Formula; System; Method; Remark; Interplanar spacing of cation planes 7 and 8, indexed from the surface the polarization points toward [Å]
free-standing (001) slab of polar orthorhombic (Pca21) Hf0.5Zr0.5O2 with 8 cation layers; polar axis along c, alternating Hf and Zr planes, 1 OH⁻ adsorbed on the positive surface and 1 H⁺ on the negative surface per 26 Å² cell; r2SCAN+rVV10; not checked against measurements; 2.499
a free-standing (001) film of 8 cation layers cut from polar orthorhombic (Pca21) ZrO2; polar axis c, with 1 × (OH⁻ added on the positive face and H⁺ added on the negative face) per 27 Å² cell; r2SCAN+rVV10; not checked against measurements; 2.510